## 4H-SiC in P63mc, Mn on Si's site, 4H polytype, charge -2, spin 5/2, on the hexagonal site of Si, about C3v symmetry, nucleus: C with 3 Si at 1.81 to 1.82 Å and 1 Mn at 2.07 Å, 2.07 Å from the atom with the most spin, mean of 3 alike
DFT-HSE06 results
principal ¹³C hyperfine coupling constant of smallest magnitude: -3.82 MHz
A(¹³C) principal value (second largest in magnitude): -7.15 MHz
principal ¹³C hyperfine coupling constant of largest magnitude: -7.17 MHz
core-polarization contribution to the ¹³C isotropic hyperfine coupling constant: -0.01 MHz

## SiHCl3 on the clean bixbyite Y2O3(111) surface, coverage 0.52 per nm², intact
r2SCAN+rVV10 results
remark: at best metastable, as a reacted form is lower in r2SCAN+rVV10
net Bader charge of the adsorbate: -0.03 e
vacuum level shift upon adsorption: 0.68 eV